{"compound": "gas-phase EI fragmentation Co(CO) + e⁻ → [CO]⁺ + Co + 2e⁻", "method": "PBE0-D3(BJ)//ωB97X-D3(BJ)", "remark": "not checked against measurements", "thermochemical threshold energy at 0 K [eV]": 15.06}